Calculations on the reaction MoCl5 → MoCl5* (between the inhibitors) at a full inhibitor layer of butanal (bound by butanal → C4H7O* + ½ H2; 3.8 per nm²) on bare Ru(0001) (1.57 nm² cell, gas at 10 Pa) with transition-state theory on r2SCAN+rVV10 (remark: not checked against measurements; from a constrained structure, not a true saddle; the adsorbed precursor is ionized, so this holds only at about one per cell; the top may be a constrained point on the way into the layer; with estimated vibrations) yield a log₁₀ of the Arrhenius prefactor for the surface reaction starting from the adsorbed state, in s⁻¹, at 400 °C of 12.2 and a log10 of the surface reaction rate constant relative to the adsorbed state, k in s⁻¹, T = 400 °C of 11.5.
With transition-state theory on r2SCAN+rVV10, we obtain for the reaction O-H* + Ru(cymene)(chd) → O-Ru(chd)(cymene·H)* (Ru(cymene)(chd) = (1,3-cyclohexadiene)(p-cymene)ruthenium) on amorphous SiO2 with 4.1 OH per nm² (1.45 nm² cell, gas at 10 Pa) (remark: this method missed its lab check on sticking probabilities; a lower path may exist; one patch of a glass that a learned potential made; the adsorbed and transition states count from slightly different forms of the surface; the reference surface relaxed to a lower form; the slab has a lower form; with estimated vibrations) a log₁₀ of the Arrhenius prefactor for the surface reaction starting from the adsorbed state, in s⁻¹, at 250 °C of 12.3 and a log10 of the surface reaction rate constant relative to the adsorbed state, k in s⁻¹, T = 250 °C of -1.2.